compound & symmetry & functional & result & experimental value \\
\hline
Sr$_3$Ga$_5$ & P6$_3$/mmc, #194 & r2SCAN meta-GGA & calculated density 5.12 g/cc; decomposition energy ΔE$_d$ (compound minus competing phases) 85 meV atom⁻¹; E$_{coh}$ per atom 2.94 eV/atom; electronic density of states at the Fermi level N(E$_F$) 0.38 per eV per atom & - \\
Th$_3$GeO$_8$ & I$\bar{4}$2m, #121 & r2SCAN meta-GGA & calculated density 8.75 g/cc; decomposition energy ΔE$_d$ (compound minus competing phases) 74 meV atom⁻¹; E$_{coh}$ per atom 7.23 eV/atom & - \\
Ba2HfTiO6 & P4mm & r2SCAN meta-GGA & calculated density 7.19 g/cc; decomposition energy ΔE$_d$ (compound minus competing phases) 2 meV atom⁻¹; E$_{coh}$ per atom 6.75 eV/atom & - \\
Eu3HgO & Pm-3m & r2SCAN meta-GGA & calculated density 8.91 g/cc; decomposition energy ΔE$_d$ (compound minus competing phases) 18 meV atom⁻¹; E$_{coh}$ per atom 3.42 eV/atom; electronic density of states at the Fermi level N(E$_F$) 1.24 per eV per atom & - \\
Tm$_5$Te$_8$ & C2/m, #12 & r²SCAN+rVV10 & calculated density 7.00 g/cc; decomposition energy ΔE$_d$ (compound minus competing phases) 63 meV atom⁻¹; electronic density of states at the Fermi level N(E$_F$) 0.37 per eV per atom & - \\
Mn$_3$Au$_{11}$ & C2/m, #12 & r2SCAN meta-GGA & calculated density 16.24 g/cc; decomposition energy ΔE$_d$ (compound minus competing phases) 3 meV atom⁻¹; E$_{coh}$ per atom 3.59 eV/atom; electronic density of states at the Fermi level N(E$_F$) 0.29 per eV per atom & - \\
Ti3Al2O & P4132 & r2SCAN meta-GGA & calculated density 4.35 g/cc; decomposition energy ΔE$_d$ (compound minus competing phases) -48 meV atom⁻¹; E$_{coh}$ per atom 5.30 eV/atom; electronic density of states at the Fermi level N(E$_F$) 0.37 per eV per atom & - \\
alumotantite (aluminum tantalate) & - & r²SCAN+rVV10 & calculated density 7.56 g/cc; decomposition energy ΔE$_d$ (compound minus competing phases) -34 meV atom⁻¹; E$_{coh}$ per atom 7.18 eV/atom & density = 7.47 g/cm³ (alumotantite) \\